Calculated properties

crystal & symmetry & case & functional & computed band gap [eV] \\
\hline
monoclinic CoPdAs6 & C2/m & - & DFT-HSE06 & 0.00 \\
trigonal FrLi3S2 & P-3m1 & - & DFT-HSE06 & 3.56 \\
MnCo & Pmma & - & DFT-r2SCAN & 0.00 \\
V8Mo & I4/mmm & (101) surface, 5.6 Å film & DFT-HSE06 & 0.00 \\